Within r²SCAN, tetragonal KCaCo4As4 (P4/mmm) is found to have a crystal density of 5.60 g/cm^3, an E_compound − E_competing phases of 18 meV/atom, an atomisation energy per atom of 3.80 eV/atom and an electronic DOS g(E_F) of 0.54 per eV per atom.
Within r2SCAN+rVV10, monoclinic PaTiSe4 (P2/m) is found to have a net magnetization of 0.2 μB/atom.
CuIn2TiO6 (Pmmn) was studied in r2SCAN+U, where its E_f equals -2.1 eV/atom.
Cu3Au-type MnPd3 (transition: Curie) was studied in PBE force theorem, mean field, where its Curie point from molecular-field theory with force-theorem exchange constants equals 273 K.
Within r2SCAN+U, monoclinic WO2 (P21/c) is found to have a maximum magnetic moment on an individual atom of 0.70 μB, a net magnetization of 0.00 T and an energy advantage of parallel spin alignment over the best alternative arrangement of -225 meV per magnetic atom.
orthorhombic Ag2HgSnS4 (Pmn2_1) was studied in GGA-PBE, where its theoretical band gap E_g equals 0.0 eV. In experiments on it, the band gap is 1.32 eV (wurtzite-stannite).
Within rev-vdW-DF2, trigonal AgBiTe2 (P3m1) is found to have a net magnetization of 0.0 μB/atom.
Within r2SCAN+U, rhombohedral Mn2O3 (R3) is found to have an E_f of -2.0 eV/atom. Experiment gives Mn2O3 (bixbyite, Ia-3) a formation enthalpy of -959 kJ/mol (298 K).
Within GGA-PBE, NaMoO2 (R-3m) is found to have a crystal density of 5.93 g/cm^3, an E_compound − E_competing phases of 191 meV/atom, an atomisation energy per atom of 5.04 eV/atom and an electronic DOS g(E_F) of 0.28 per eV per atom.
Within GGA-PBE, orthorhombic VPtP (Pnma) is found to have an E_f of -0.6 eV/atom.
rhombohedral Rb3Mn2O8 (R-3m) was studied in r²SCAN, where its maximum magnetic moment on an individual atom equals 0.41 μB, its net magnetization equals 0.05 T, its magnitude of the spin polarization at the Fermi level equals 100 % and its energy advantage of parallel spin alignment over the best alternative arrangement equals 15 meV per magnetic atom.
Within r²SCAN, tetragonal AcPaO4 (I4_1/amd) (ISPIN = 1) is found to have an E_f of -3.9 eV/atom.
cubic TlVF3 (Pm-3m) was studied in r2SCAN+rVV10, where its crystal density equals 7.23 g/cm^3, its E_compound − E_competing phases equals 16 meV/atom and its atomisation energy per atom equals 4.64 eV/atom.
Within r²SCAN, trigonal CsCu3Se2 (P-3m1) is found to have a gravimetric O2 uptake in the first step of 6.0 %.
Within r²SCAN, L10 CoNi is found to have an atomic volume of 11 Å3/atom.
SmAcAl (Pnma) was studied in the free ion's multiplets, where its effective magnetic moment of the free f ion at 300 K equals 1.6 μB.
Within HSE, trigonal Lu4O5S (P-3m1) is found to have a theoretical band gap E_g of 4.3 eV.
CsMg2F5 (I41md) was studied in GGA-PBE, where its atomic volume equals 18 Å3/atom.
tetragonal MgF2·4H2O (I4/m) was studied in r²SCAN, where its electronic part of the relative permittivity at the r²SCAN level equals 1.97.
rhombohedral CoReF6 (R-3) was studied in r2SCAN+U, where its net magnetization equals 0.0 μB/atom.
Within GGA-PBE, orthorhombic Ca2CoNi2Al (Cmcm) is found to have a net magnetization of 0.0 μB/atom.
hexagonal La3MnFeS7 (P6_3) was studied in r²SCAN, where its net magnetization equals 0.0 μB/atom.
Within r²SCAN, ferroelectric CsH2PO4 is found to have a crystal density of 3.25 g/cm^3, an E_compound − E_competing phases of -19 meV/atom and an atomisation energy per atom of 4.48 eV/atom. Experimentally, CsH2PO4 (monoclinic, P21/m) has a density of 3.2 g/cm³.
cubic Hf6Ni8Os8Si7 (Fm-3m) was studied in the learned potential PET-OMATPES, at its own relaxed structure and not DFT's, where its MLIP-relaxed volume equals 13.84 Å3/atom, its formation energy from a machine learning potential at its own optimized geometries equals -0.628 eV/atom and its ML-potential decomposition energy (negative if stable, all structures relaxed with the same potential) equals 60 meV/atom.